DFT results

* BaSr3Mn4O12 (P-6m2): r2SCAN+U bulk modulus 136 GPa